{"compound": "Mn8Ni3Zn5", "space_group": "Pm-3m", "method": "r²SCAN", "magnetic moment [Bohr magnetons per atom]": 2.0}
{"compound": "La2MnH7", "space_group": "P3m1", "method": "GGA-PBE", "magnetic moment [Bohr magnetons per atom]": 0.0}
{"compound": "RbZn3Sb3", "space_group": "Fmmm", "method": "r2SCAN+rVV10", "magnetic moment [Bohr magnetons per atom]": 0.0}
{"compound": "CuZr3S6", "space_group": "Cm", "method": "r²SCAN", "magnetic moment [Bohr magnetons per atom]": 0.0}
{"compound": "ReO2 (rhenium(IV) oxide)", "space_group": "Pbcn", "method": "GGA-PBE", "magnetic moment [Bohr magnetons per atom]": 0.0}
{"compound": "MnThI6", "space_group": "R-3", "method": "r2SCAN+rVV10", "magnetic moment [Bohr magnetons per atom]": 0.0}
{"compound": "Sn2OI2", "space_group": "C2/m", "method": "r2SCAN+rVV10", "magnetic moment [Bohr magnetons per atom]": 0.0}
{"compound": "ZnGeN2", "space_group": "Pmn21", "method": "GGA-PBE", "magnetic moment [Bohr magnetons per atom]": 0.0}